[RPBE ΔSCF on r2SCAN+rVV10 geometries] pristine (001) facet of C54-type TiSi2, O atom (in C3CoO3; bonded to C, and to Ti of the surface; O-C 1.18 Å, O-surface Ti 2.43 Å) of reacted Co(CO)3(NO) (split into C3CoO3 (on Si and Ti), N (on Si and Ti) and O (on Si and Ti)), adsorbed at a surface density of 0.64 × 10¹⁴ per cm² (remark: not checked against measurements; the thin slab distorts; the surface is metastable, as it has a lower form; other products may be lower): BE(O 1s) + Φ(adsorbate-free surface) − BE(O 1s, O bonded to C in Co(CO)3(NO) gas) = -3.55 eV
[r2SCAN ΔSCF] a-InZnO (In:Zn = 1:1), O atom (of a hydroxyl; neighbours In at 2.08 Å (which has 5 O), In at 2.32 Å (6 O), In at 2.39 Å (6 O); H at 1.013 Å; 1.01 Å from the defect) at interstitial H (charge +1; as a hydroxyl; nearest metals Zn at 2.5 Å, In at 2.6 Å, In at 2.6 Å, In at 2.7 Å and In at 3.1 Å) (remark: a learned potential made the glass; includes a lasting rearrangement of the glass; without the cell's charged background, about 0.2 eV higher per unit of positive charge): O 1s core-level shift (CLS) from the mean O binding energy in the pristine film = 1.31 eV
[LAK ΔSCF on r2SCAN geometries] amorphous In-Zn oxide (In:Zn = 5:1), O atom (neighbours Zn at 2.01 Å (which has 3 O), In at 2.05 Å (6 O), Zn at 2.09 Å (4 O), In at 2.18 Å (6 O); 2.76 Å from the defect) at an O vacancy (charge 0; the missing O was bonded to 1 In and 2 Zn; nearest metals Zn at 1.6 Å, Zn at 1.6 Å, In at 1.8 Å, In at 3.1 Å and In at 3.6 Å) (remark: not checked against measurements; a learned potential made the glass): O 1s core-level shift (CLS) from the mean O binding energy in the pristine film = -0.13 eV
[LAK ΔSCF on r2SCAN geometries] amorphous In-Ga oxide (In:Ga = 3:1), O atom (neighbours Ga at 1.83 Å (which has 5 O), Ga at 1.99 Å (6 O), In at 2.14 Å (5 O), In at 2.36 Å (5 O); 2.85 Å from the defect) at an O vacancy (charge 0; the missing O was bonded to 4 In; nearest metals In at 1.7 Å, In at 2.3 Å, In at 2.6 Å, In at 2.7 Å and Ga at 2.9 Å) (remark: not checked against measurements; a learned potential made the glass; it may ionize in a larger cell): O 1s core-level shift (CLS) from the mean O binding energy in the pristine film = 0.36 eV
[LAK ΔSCF on r2SCAN geometries] amorphous In-Ga oxide (In:Ga = 2:1), O atom (of a hydroxyl; neighbours In at 2.19 Å (which has 6 O), In at 2.20 Å (6 O), In at 2.34 Å (4 O); H at 0.974 Å; 0.97 Å from the defect) at interstitial H (charge -1; as a hydroxyl; nearest metals In at 2.5 Å, Ga at 2.6 Å, In at 2.6 Å, In at 2.7 Å and In at 3.3 Å) (remark: a learned potential made the glass; metals trap two of the electrons, and in HSE06 such forms are almost never as stable as charge +1; without the cell's charged background, about 0.2 eV higher per unit of positive charge): O 1s core-level shift (CLS) from the mean O binding energy in the pristine film = 1.08 eV
[r2SCAN ΔSCF on HSE06 geometries] amorphous HfO2 on amorphous Al2O3, O atom (bonded to 4 Hf at 2.13 to 2.30 Å; 3.4 Å from the defect's centre; 1.4 Å into the amorphous HfO2 from the interface) at interstitial H (charge +1; 1.9 Å into the amorphous HfO2 from the interface) in a stack (remark: atoms' shifts narrowly missed their lab check; one small model of the interface; includes a wider rearrangement of the stack): O 1s chemical shift from the average binding energy in the bulk-like region of the amorphous HfO2 in the absence of the defect = 0.89 eV
[r2SCAN ΔSCF] amorphous In-Ga-Zn oxide (In:Ga:Zn = 3:2:1), O atom (neighbours In at 2.06 Å (which has 4 O), In at 2.21 Å (5 O), In at 2.21 Å (6 O), In at 2.37 Å (6 O); 2.76 Å from the defect) at an O vacancy (charge +2; the missing O was bonded to 4 In; nearest metals In at 2.2 Å, In at 2.4 Å, In at 2.5 Å, In at 2.5 Å and In at 3.0 Å) (remark: not checked against measurements; a learned potential made the glass; without the cell's charged background, about 0.2 eV higher per unit of positive charge): O 1s core-level shift (CLS) from the mean O binding energy in the pristine film = 0.50 eV
[PBEsol ΔSCF on HSE06 geometries] a-HfO2-coated a-In2O3, O atom (bonded to 2 In at 2.06 to 2.32 Å and 1 Hf at 2.21 Å; 2.3 Å from the defect's centre; 1.2 Å into the amorphous In2O3 from the interface) at an O vacancy with 2 N in place of 2 O beside it (charge +2; 0.6 Å into the amorphous In2O3 from the interface) in a stack (remark: atoms' shifts narrowly missed their lab check; one small model of the interface; includes a wider rearrangement of the stack): O 1s chemical shift from the average binding energy in the bulk-like region of the amorphous In2O3 in the absence of the defect = 0.33 eV, O 1s initial-state shift with respect to the average binding energy in the interior of the amorphous In2O3 without the defect = 0.43 eV, O 1s final-state shift, referenced to the mean peak position in the interior of the pristine amorphous In2O3 = -0.10 eV
[LAK ΔSCF on r2SCAN geometries] m-HfO2(010) with TiN(001) top and bottom electrodes, O atom (bonded to 3 Hf at 1.97 to 2.78 Å; 3.0 Å from the defect's centre; 4.5 Å into the monoclinic HfO2(010) from the electrode's outer plane) at interstitial O (4.1 Å into the monoclinic HfO2(010) from the electrode's outer plane) in a stack (remark: atoms' shifts narrowly missed their lab check; one small model of the interface; the stack has a lower, rebuilt form; includes a wider rearrangement of the stack; atoms move off their sites; the shift's zero is unsure by a few tenths of an eV): O 1s XPS chemical shift relative to the average binding energy 3–5.5 Å from the metal electrode in defect-free monoclinic HfO2(010) = -0.63 eV
[HSE06 ΔSCF] a-La2O3-coated a-HfO2, O atom (bonded to 3 La at 2.25 to 2.35 Å; 3.8 Å from the defect's centre; 6.1 Å into the amorphous La2O3 from the interface) at an O vacancy (charge 0; 3.5 Å into the amorphous La2O3 from the interface) in a stack (remark: atoms' shifts narrowly missed their lab check; one small model of the interface; includes a wider rearrangement of the stack; atoms move off their sites; the atoms were relaxed in a higher electronic state): O 1s CLS vs. the same atom with the defect absent = 0.06 eV
[PBEsol ΔSCF on HSE06 geometries] a-HfO2-coated a-InGa3Zn2O8, O atom (bonded to 3 Hf at 2.01 to 2.17 Å; 3.9 Å from the defect's centre; 3.0 Å into the amorphous HfO2 from the interface) at an O vacancy with added 2 F (charge 0; 0.3 Å into the amorphous HfO2 from the interface) in a stack (remark: atoms' shifts narrowly missed their lab check; one small model of the interface): O 1s chemical shift from the average binding energy in the bulk-like region of the amorphous HfO2 in the absence of the defect = -0.18 eV, O 1s initial-state shift with respect to the average binding energy in the interior of the amorphous HfO2 without the defect = -0.25 eV, O 1s final-state shift, referenced to the mean peak position in the interior of the pristine amorphous HfO2 = 0.07 eV
[r2SCAN ΔSCF on r2SCAN+rVV10 geometries] hydroxylated monoclinic ZrO2(001), with 7.5 bridging OH per nm², O atom (in C6H17HfN2O; bonded to H and Hf, and to Zr of the surface) of the adsorbed product of the step O-Hf(NEtMe)3* + H2O → O-Hf(NEtMe)2(OH)* + HNEtMe (earlier: Hf(NEtMe)4 binds at O-H and loses NEtMe as HNEtMe), coverage 0.93 per nm² (remark: not checked against measurements; the product may have lower forms): O 1s XPS peak shift in binding energy, referenced to O with 2 bonded H neighbours in H2O vapour = -3.18 eV, initial-state term of ΔE_B(O 1s) relative to O attached to 2 H in H2O gas = 0.13 eV, final-state relaxation contribution to the O 1s chemical shift from oxygen bonded to 2 hydrogen atoms in the free H2O molecule = -3.31 eV
[HSE06 ΔSCF on r2SCAN geometries] a-GaZnO (Ga:Zn = 1:1), O atom (of a hydroxyl; neighbours Ga at 2.02 Å (which has 6 O), Zn at 2.11 Å (3 O), Zn at 2.12 Å (4 O); H at 0.983 Å; 0.98 Å from the defect) at interstitial H (charge -1; as a hydroxyl; nearest metals Zn at 2.2 Å, Zn at 2.3 Å, Ga at 2.4 Å, Ga at 2.5 Å and Zn at 2.6 Å) (remark: a learned potential made the glass; metals trap two of the electrons; includes a lasting rearrangement of the glass; without the cell's charged background, about 0.2 eV higher per unit of positive charge): O 1s core-level shift (CLS) from the mean O binding energy in the pristine film = 0.95 eV
[LAK ΔSCF on r2SCAN geometries] amorphous In-Ga-Zn-O (In:Ga:Zn = 4:1:1), O atom (neighbours In at 2.03 Å (which has 4 O), Zn at 2.05 Å (5 O), In at 2.09 Å (4 O); 2.8 Å from the defect) at an O vacancy holding one H (charge +1; as H on metal; the missing O was bonded to 4 In; nearest metals In at 2.1 Å, In at 2.3 Å, In at 2.5 Å, In at 2.6 Å and Ga at 3.3 Å) (remark: not checked against measurements; a learned potential made the glass; without the cell's charged background, about 0.2 eV higher per unit of positive charge): O 1s core-level shift (CLS) from the mean O binding energy in the pristine film = 0.27 eV
[HSE06 ΔSCF on r2SCAN geometries] monoclinic hafnia in P21/c, barium-silicon pair (BaHf–SiHf), charge -2, atom: O with 1 Si at 1.65 Å, 1 Hf at 2.17 Å and 1 Ba at 2.48 Å, 1.6 Å from the defect (remark: such values missed their lab check): O 1s XPS chemical shift vs. the equivalent site in the defect-free crystal = -0.64 eV, O 1s core-level binding energy shift relative to the average over O sites in the perfect crystal = -0.90 eV
[r2SCAN ΔSCF] amorphous Ga-Zn oxide (Ga:Zn = 5:1), O atom (neighbours Ga at 1.87 Å (which has 4 O), Ga at 1.89 Å (4 O), Ga at 1.91 Å (4 O)), defect-free, quenched sample 6 (remark: not checked against measurements; a learned potential made the glass): O 1s core-level shift (CLS) from the mean O binding energy in the pristine film = 0.83 eV
[r2SCAN ΔSCF on HSE06 geometries] HfO2/SiO2 (La-doped) on Si(001), O atom (bonded to 1 P at 1.65 Å and 1 Si at 1.66 Å with an angle of 147°; bonded to the added P; at the Si/SiO2 interface at the channel's lower face) at a Si dangling bond (backed by two Si and one O) with P in place of the Si (charge 0; 0.3 Å into the Si from the Si/SiO2 interface at the channel's lower face) in a stack (remark: atoms' shifts narrowly missed their lab check; one small model of the interface): O 1s CLS vs. the same atom with the defect absent = 0.14 eV
[HSE06 ΔSCF on r2SCAN geometries] Ga2O3 (amorphous), O atom (of a hydroxyl; neighbours Ga at 1.92 Å (which has 3 O), Ga at 1.96 Å (5 O); H at 0.978 Å; 0.98 Å from the defect) at interstitial H (charge -1; as a hydroxyl; nearest metals Ga at 2.5 Å, Ga at 2.5 Å, Ga at 2.8 Å, Ga at 2.9 Å and Ga at 3.1 Å) (remark: a learned potential made the glass; metals trap two of the electrons; without the cell's charged background, about 0.2 eV higher per unit of positive charge): O 1s core-level shift (CLS) from the mean O binding energy in the pristine film = 0.30 eV
[HSE06 ΔSCF on r2SCAN geometries] a-InZnO (In:Zn = 2:1), O atom (neighbours Zn at 1.98 Å (which has 4 O), In at 2.16 Å (6 O), In at 2.19 Å (6 O), In at 2.30 Å (6 O)), quenched structure 6, no defects (remark: not checked against measurements; a learned potential made the glass): O 1s core-level shift (CLS) from the mean O binding energy in the pristine film = -0.07 eV
[r2SCAN ΔSCF] amorphous In2O3, O atom (neighbours In at 2.10 Å (which has 5 O), In at 2.15 Å (5 O), In at 2.17 Å (6 O), In at 2.18 Å (6 O)), defect-free, quenched sample 6 (remark: not checked against measurements; a learned potential made the glass): O 1s core-level shift (CLS) from the mean O binding energy in the pristine film = 0.36 eV
[LAK ΔSCF on r2SCAN geometries] amorphous In-Ga-Zn-O (In:Ga:Zn = 2:1:1), O atom (neighbours Zn at 1.96 Å (which has 4 O), In at 2.09 Å (5 O), In at 2.11 Å (7 O); 2.72 Å from the defect) at interstitial H (charge -1; as H on metal; nearest metals In at 1.8 Å, In at 1.9 Å, Zn at 2.7 Å, Zn at 3.0 Å and In at 3.2 Å) (remark: not checked against measurements; a learned potential made the glass; usually not the lowest form at this charge; without the cell's charged background, about 0.2 eV higher per unit of positive charge): O 1s core-level shift (CLS) from the mean O binding energy in the pristine film = -0.99 eV
[r2SCAN ΔSCF] orthorhombic Hf0.5Zr0.5O2 between TiN(111) electrodes with 5.6 more O per nm², O atom (bonded to 2 Ti at 2.22 to 2.26 Å, 2 Hf at 2.26 Å and 1 La at 2.44 Å; bonded to the added La; 1.6 Å into the orthorhombic Hf0.5Zr0.5O2 from the electrode's outer plane that the polarization points towards) at La on Ti's site (0.3 Å outside the electrode's outer plane that the polarization points towards) in a stack (remark: atoms' shifts narrowly missed their lab check; one small model of the interface; the oxide has a head-to-head domain wall): O 1s CLS vs. the same atom with the defect absent = -0.52 eV
[HSE06 ΔSCF on r2SCAN geometries] hafnon (hafnium orthosilicate), yttrium-hydrogen pair (Y_Hf–H_i), charge 0, atom: O with 1 H at 0.99 Å, 1 Si at 1.69 Å, 1 Y at 2.35 Å and 1 Hf at 2.42 Å, 1.0 Å from the defect (remark: such values missed their lab check): E_B(O 1s) − E_B(O 1s, perfect crystal) = 2.42 eV
[PBEsol ΔSCF on r2SCAN+rVV10 geometries] pristine ruthenium (0001) substrate, O atom (bonded to P, and to Ru of the surface) of intact adsorbed BuPO3H2, adsorbed at a surface density of 0.63 × 10¹⁴ per cm² (remark: not checked against measurements): core-level O 1s binding-energy shift (relative to O bonded to P in gaseous BuPO3H2, after adding the adsorbate-free surface's work function) = -0.22 eV
[HSE06 ΔSCF on r2SCAN geometries] amorphous In-Ga-Zn-O (In:Ga:Zn = 5:1:3), O atom (neighbours Ga at 1.87 Å (which has 4 O), Zn at 1.96 Å (4 O), Zn at 2.04 Å (5 O), Zn at 2.08 Å (4 O)), quenched structure 5, no defects (remark: not checked against measurements; a learned potential made the glass): O 1s core-level shift (CLS) from the mean O binding energy in the pristine film = 0.73 eV
[LAK ΔSCF on r2SCAN geometries] amorphous In-Ga oxide (In:Ga = 1:1), O atom (neighbours Ga at 1.85 Å (which has 5 O), Ga at 1.97 Å (4 O), In at 2.17 Å (5 O), In at 2.54 Å (6 O); 2.48 Å from the defect) at an O vacancy holding two H (charge 0; as two H on metals; the missing O was bonded to 2 In and 2 Ga; nearest metals Ga at 2.2 Å, Ga at 2.2 Å, In at 2.3 Å, In at 2.8 Å and In at 3.4 Å) (remark: not checked against measurements; a learned potential made the glass): O 1s core-level shift (CLS) from the mean O binding energy in the pristine film = -0.53 eV
[HSE06 ΔSCF on r2SCAN+rVV10 geometries] α-cristobalite SiO2(101) with 4.9 Q³ silanols/nm², O atom (in C10H10O3Sc; bonded to C and O; accepting an H bond from O; one of 2 alike) of the adsorbed product of the step O-Sc(C5H5)2* + O3 → O-Sc(C5H5)(C5H5O3)* (earlier: ScCp3 binds at O-H and loses Cp as CpH), adsorbed at a surface density of 0.61 × 10¹⁴ per cm² (remark: not checked against measurements; the product may have lower forms; less sure, as electrons probably drifted into a level that the hole pulls down): O 1s binding energy shift relative to O bonded to O in gas-phase O3 = -2.82 eV
[PBEsol ΔSCF on r2SCAN geometries] amorphous SiO2 between Ru(0001) electrodes with 1.1 more O per nm², added O atom (bonded to 4 Ru at 1.91 to 1.93 Å; 3.5 Å into the electrode from the electrode's outer plane) at interstitial O (3.5 Å into the electrode from the electrode's outer plane) in a stack (remark: atoms' shifts narrowly missed their lab check; one small model of the interface; the shift's zero is unsure by a few tenths of an eV; includes this model's interface dipole): ΔBE(O 1s) vs. the defect-free a-SiO2 average at 3–5.5 Å from the metal = -0.21 eV, initial-state part of the O 1s XPS chemical shift, measured from the mean line position 3–5.5 Å away from the metal in amorphous SiO2 with the defect absent = 2.36 eV, final-state contribution to the O 1s core-level shift relative to the average line 3 to 5.5 Å from the metal in defect-free amorphous SiO2 = -2.57 eV
[PBEsol ΔSCF on HSE06 geometries] o-Hf0.5Zr0.5O2(100) on a-SiO2, O atom (bonded to 1 Zr at 2.05 Å, 2 Hf at 2.08 to 2.20 Å and 1 La at 2.73 Å; bonded to the added La; 2.8 Å into the orthorhombic Hf0.5Zr0.5O2 from the interface) at an O vacancy with 2 La in place of Zr and Hf beside it (charge 0; 0.8 Å into the orthorhombic Hf0.5Zr0.5O2 from the interface) in a stack (remark: atoms' shifts narrowly missed their lab check; one small model of the interface; the alloy is an ordered stand-in): O 1s core-level binding energy shift, referenced to the mean line inside orthorhombic Hf0.5Zr0.5O2 without the defect = -0.18 eV, ground-state part of the O 1s core-level binding-energy shift vs. the average line in pristine orthorhombic Hf0.5Zr0.5O2 = -0.23 eV, O 1s final-state shift relative to the mean line of the defect-free orthorhombic Hf0.5Zr0.5O2 interior = 0.05 eV
[r2SCAN ΔSCF] tetragonal germania, aluminum-antimony pair (AlGe–SbGe), charge 0, atom: O with 1 Ge at 1.89 Å, 1 Al at 1.90 Å and 1 Sb at 1.93 Å, 1.9 Å from the defect (remark: such values missed their lab check): E_B(O 1s) − E_B(O 1s, perfect crystal) = 0.00 eV, initial-state component of the oxygen 1s XPS chemical shift, referenced to the defect-free host = -0.13 eV, final-state contribution to the O 1s core-level shift relative to the perfect crystal = 0.13 eV
[HSE06 ΔSCF on r2SCAN+rVV10 geometries] amorphous Si2N2O with 1.7 NH2, 3.4 OH and 3.4 NH per nm², O atom (in CO; bonded to C; accepting an H bond from N) of reacted CO (turned into CH2NO (with NH2 from the slab, on Si)), coverage 0.85 per nm² (remark: not checked against measurements; one small patch, and a learned potential made the glass; the surface is metastable, as it has a lower form; other products may be lower): O 1s core-electron binding energy shift (ΔCEBE) relative to O bound to C in an isolated CO molecule = -6.42 eV
[r2SCAN ΔSCF on r2SCAN+rVV10 geometries] amorphous Si3N4 with 4.3 F and 4.3 NH per nm², O atom (in O2; bonded to O, and to Si of the surface) of reacted O2 (split into O (on N) and O (on Si)), coverage 0.86 per nm² (remark: not checked against measurements; one small patch, and a learned potential made the glass; the surface is metastable, as it has a lower form; other products may be lower; less sure, as electrons probably drifted into a level that the hole pulls down): O 1s XPS peak shift in binding energy, referenced to O with 2 bonded H neighbours in H2O vapour = -3.68 eV, final-state relaxation contribution to the O 1s chemical shift from oxygen bonded to 2 hydrogen atoms in the free H2O molecule = -4.28 eV